CHGNet 0.3.0 (machine-learned potential) gives Al₃CuLiNiY₃ [P-62c] (+2.4% equibiaxial strain in (0001), other strain components zero) an energy relative to the unstrained cell of 10.33 meV/atom and a mean in-plane stress, positive in tension of 3.364 GPa.
DFT (PBEsol) gives SnAg₂BaSe₃Te [P1] ((001) in-plane biaxial strain of -1%) an energy relative to the unstrained cell of 0.868 meV/atom and a mean in-plane stress, positive in tension of -0.457 GPa.
DFT (PBEsol) predicts that ilmenite SnCdO₃ [R-3] (-1.2% [1-100] uniaxial strain) has an energy relative to the unstrained cell of 0.980 meV/atom and a uniaxial stress, positive in tension of -2.003 GPa.
CHGNet 0.3.0 (machine-learned potential) predicts that MoWN4 [P-6m2] (+3% biaxial strain in the (11-20) plane, other dimensions held) has an energy relative to the unstrained cell of 31.80 meV/atom and a mean in-plane stress, positive in tension of 16.28 GPa.